DFT results

RPBE//rev-vdW-DF2 predicts that the reaction (CH3)2NNH2* → CH3N(CH2)NH2* + H* on Ru(0001) precovered with 9.8 NH per nm² (1.02 nm² cell) (remark: the layer rearranges into a higher form than its reference, and a lower one may exist; it binds differently on the clean surface) has a change in apparent activation energy relative to the clean surface, both measured from the gas phase of 1.76 eV. RPBE//rev-vdW-DF2 gives the reaction Si2H6* → 2 SiH3* on Si-terminated MnP-type RhSi(011) (axes b < a < c) precovered with 12.6 Si per nm² (1.58 nm² of surface per periodic cell) (remark: the search may have missed a lower arrangement of the layer; the clean surface was searched harder than the layer; it binds differently on the clean surface; the clean surface's value is doubtful) a change in apparent activation energy relative to the clean surface, both measured from the gas phase of 0.52 eV. RPBE//rev-vdW-DF2 gives N2O(ads) → NO(ads) + N(ads) on Mo(110) at a (CH3)3CN precoverage of 2.9 nm⁻² (1.75 nm² of surface per periodic cell) (remark: the clean surface's cell may differ in width; the clean surface's value is doubtful) a change in apparent activation energy relative to the clean surface, both measured from the gas phase of 0.20 eV. RPBE//rev-vdW-DF2 gives the reaction TaCl* → Ta* + Cl* on Al-terminated Al3Ta(110) precovered with 17.2 Al per nm² (1.4 nm² cell) (remark: a lower path, on which other bonds change too, may exist; the top lies below the separated reactants or products) a change in apparent activation energy relative to the clean surface, both measured from the gas phase of 0.18 eV. optB88-vdW//rev-vdW-DF2 gives the SiH2Cl2* → SiHCl2* + H* step on IrSi(011) with Si termination, axes b < a < c, and 10.2 F per nm² preadsorbed (1.57 nm² of surface per periodic cell) (remark: the same calculation in rev-vdW-DF2 missed its lab check on clean surfaces' barriers; the layer has a lower arrangement that the search missed; the surface itself rearranges; counts from the reactant's rearranged layer; the search may have missed a lower arrangement of the layer; may include a further rebuilding of the surface; it binds differently on the clean surface) a change in apparent activation energy relative to the clean surface, both measured from the gas phase of 0.72 eV. optB88-vdW//rev-vdW-DF2 predicts that the reaction Ir(hfac)(CO)2* → Ir(CF3C(O)CC(CF3)O)(CO)2* + H* on Ir(111) precovered with 5.6 CO per nm² (1.61 nm² cell, hfac: hexafluoroacetylacetonate) (remark: the same calculation in rev-vdW-DF2 missed its lab check on clean surfaces' barriers; it binds differently on the clean surface) has a change in apparent activation energy relative to the clean surface, both measured from the gas phase of 0.94 eV. optB88-vdW//rev-vdW-DF2 gives H2O(ads) → OH(ads) + H(ads) on Rh(211) with 1.7 nm⁻² of preadsorbed hexafluoroacetylacetonate (1.78 nm² cell, hfac: hexafluoroacetylacetonate) (remark: the same calculation in rev-vdW-DF2 missed its lab check on clean surfaces' barriers; the layer has a lower arrangement that the search missed; counts from the reactant's rearranged layer; the search may have missed a lower arrangement of the layer; the clean surface's cell may differ in width) a change in apparent activation energy relative to the clean surface, both measured from the gas phase of 0.00 eV. r2SCAN+rVV10//rev-vdW-DF2 gives the reaction SiH3CH3* → SiH2CH3* + H* on Si-terminated Mo3Si(110) precovered with 5.9 I per nm² (1.35 nm² cell) (remark: the same calculation in rev-vdW-DF2 missed its lab check on clean surfaces' barriers; the layer rearranges into a higher form than its reference, and a lower one may exist; getting through the layer probably has a higher barrier; it binds differently on the clean surface) a change in apparent activation energy relative to the clean surface, both measured from the gas phase of 1.42 eV. optB88-vdW//rev-vdW-DF2 predicts that the reaction Ti(N(CH3)2)2Cl2* + H* → Ti(N(CH3)2)2Cl* + HCl* on Si-terminated C54-TiSi2(111) precovered with 13.9 H per nm² (1.36 nm² of surface per periodic cell) (remark: the same calculation in rev-vdW-DF2 missed its lab check on clean surfaces' barriers; the barrier may be too high, as the path starts above the reactants' lowest state; the surface itself rearranges; the layer rearranges into a higher form than its reference, and a lower one may exist; may include a further rebuilding of the surface; it binds differently on the clean surface) has a change in apparent activation energy relative to the clean surface, both measured from the gas phase of 1.48 eV. RPBE//rev-vdW-DF2 predicts that the surface step Si2Cl6* → SiCl2SiCl3* + Cl* on the Ni termination of δ-Ni2Si(100) (cell axes b < a < c) covered beforehand with 1.9 PF3 per nm² (1.05 nm² of surface per periodic cell) (remark: the clean surface's value is doubtful) has a change in apparent activation energy relative to the clean surface, both measured from the gas phase of 0.71 eV. RPBE//rev-vdW-DF2 gives the elementary step Si3H8* → SiH3SiH2* + SiH3* over Ni/Si-terminated NiSi(111) at an iPr-dad precoverage of 0.6 per nm² (1.54 nm² cell, iPr-dad: 1,4-diisopropyl-1,4-diazabutadiene) (remark: a lower path, on which other bonds change too, may exist; the clean surface's value is doubtful; the clean surface's cell may differ in width) a change in apparent activation energy relative to the clean surface, both measured from the gas phase of 0.07 eV. RPBE//rev-vdW-DF2 predicts that the reaction AlH(CH3)2* → Al(CH3)2* + H* on Al/Sc-terminated Al3Sc(111) precovered with 3.0 (Cp) per nm² (2.03 nm² cell) (remark: the surface itself rearranges; may include a further rebuilding of the surface; the clean surface was searched harder than the layer; the clean surface's cell may differ in width) has a change in apparent activation energy relative to the clean surface, both measured from the gas phase of 0.77 eV. RPBE//rev-vdW-DF2 predicts that the transfer of one chlorine atom from SiH2Cl2* to the surface, leaving SiH2Cl*, on Co/Si-terminated CoSi(100) with Si preadsorbed at an areal density of 13.7 nm⁻² (1.17 nm² of surface per periodic cell) (remark: it binds differently on the clean surface) has a change in apparent activation energy relative to the clean surface, both measured from the gas phase of 1.31 eV. r2SCAN+rVV10//rev-vdW-DF2 gives SiH3CH3(ads) → CH3(ads) + SiH3(ads) on Si-terminated WSi2(112) (tetragonal phase) precovered with 18.5×10¹⁴ W atoms/cm² (1.24 nm² of surface per periodic cell) (remark: the same calculation in rev-vdW-DF2 missed its lab check on clean surfaces' barriers; the layer is metastable; only an estimate, as no saddle converged; it binds differently on the clean surface; further bonds break past the saddle; the top lies below the separated reactants or products) a change in apparent activation energy relative to the clean surface, both measured from the gas phase of -4.06 eV. r2SCAN+rVV10//rev-vdW-DF2 gives the reaction Si3H8* → SiH3SiH2* + SiH3* on Si-terminated PtSi(011) (axes b < a < c) precovered with 3.8 CH2CHCH2 per nm² (1.58 nm² of surface per periodic cell) (remark: the same calculation in rev-vdW-DF2 missed its lab check on clean surfaces' barriers; the layer rearranges into a higher form than its reference, and a lower one may exist; a lower path, on which other bonds change too, may exist; the clean surface was searched harder than the layer) a change in apparent activation energy relative to the clean surface, both measured from the gas phase of 1.94 eV. r2SCAN+rVV10//rev-vdW-DF2 predicts that the reaction Ru(dmbd)(CO)3* → Ru(CO)3* + dmbd* on Al-terminated RuAl(100) precovered with 1.9 CH3CH(CH2)CH3 per nm² (1.61 nm² cell, dmbd: 2,3-dimethylbutadiene) (remark: the same calculation in rev-vdW-DF2 missed its lab check on clean surfaces' barriers; DFT didn't follow the whole path; the clean surface's value is doubtful) has a change in apparent activation energy relative to the clean surface, both measured from the gas phase of -0.18 eV. optB88-vdW//rev-vdW-DF2 gives the reaction Ti(N(CH3)2)2Cl2* → Ti(N(CH3)2)2Cl* + Cl* on Al-terminated γ-TiAl(110) precovered with 3.7 CH3CH(CH2)CH3 per nm² (1.37 nm² of surface per periodic cell) (remark: the same calculation in rev-vdW-DF2 missed its lab check on clean surfaces' barriers; the surface itself rearranges; the layer rearranges into a higher form than its reference, and a lower one may exist; may include a further rebuilding of the surface; getting through the layer probably has a higher barrier; it binds differently on the clean surface) a change in apparent activation energy relative to the clean surface, both measured from the gas phase of 2.82 eV. r2SCAN+rVV10//rev-vdW-DF2 predicts that the reaction H2* → 2 H* on Al/Co-terminated CoAl(110) precovered with 3.3 N(CH3)2 per nm² (0.91 nm² cell) (remark: the same calculation in rev-vdW-DF2 missed its lab check on clean surfaces' barriers; the saddle is mainly another motion than the bond's breaking; the slab's lower magnetic state isn't used; the clean surface's value is doubtful) has a change in apparent activation energy relative to the clean surface, both measured from the gas phase of 0.00 eV. optB88-vdW//rev-vdW-DF2 predicts that adsorbed Si3H8 reacting with adsorbed Cl to give adsorbed SiH3SiH2SiH2 plus adsorbed HCl on the Si-terminated (10-12) surface of NbSi2 precovered with 9.1 Cl per nm² (1.53 nm² of surface per periodic cell) (remark: the same calculation in rev-vdW-DF2 missed its lab check on clean surfaces' barriers; the layer has a lower arrangement that the search missed; the barrier may be too high, as the path starts above the reactants' lowest state; the surface itself rearranges; the search may have missed a lower arrangement of the layer; may include a further rebuilding of the surface; it binds differently on the clean surface) has a change in apparent activation energy relative to the clean surface, both measured from the gas phase of 1.56 eV. rev-vdW-DF2 gives SiH3SiH2* → SiH3* + SiH2* on Si-precovered (8.2 nm⁻²) Ru/Si-terminated CsCl-type RuSi(110) (0.97 nm² of surface per periodic cell) (remark: this method missed its lab check on clean surfaces' barriers; the clean surface's value is doubtful) a change in apparent activation energy relative to the clean surface, both measured from the gas phase of 0.79 eV. RPBE//rev-vdW-DF2 predicts that the reaction SiI2* → SiI* + I* on Si-terminated TaSi2(10-12) precovered with 15.7 Si per nm² (1.53 nm² cell) (remark: the barrier may be too high, as the path starts above the reactants' lowest state; counts from the reactant's rearranged layer; the top may be too high, as its layer is in a higher form than the reactant's; the layer is metastable; the clean surface's value is doubtful) has a change in apparent activation energy relative to the clean surface, both measured from the gas phase of 0.24 eV. optB88-vdW//rev-vdW-DF2 predicts that the reaction Cu(P(CH3)3)(acac)* → Cu(CH3C(O)CHC(CH2)O)(P(CH3)3)* + H* on Al-terminated θ-CuAl2(001) precovered with 16.4 H per nm² (1.83 nm² cell, acac: acetylacetonate) (remark: the same calculation in rev-vdW-DF2 missed its lab check on clean surfaces' barriers; the surface itself rearranges; the layer rearranges into a higher form than its reference, and a lower one may exist; may include a further rebuilding of the surface; a lower path, on which other bonds change too, may exist; the clean surface was searched harder than the layer) has a change in apparent activation energy relative to the clean surface, both measured from the gas phase of 2.20 eV.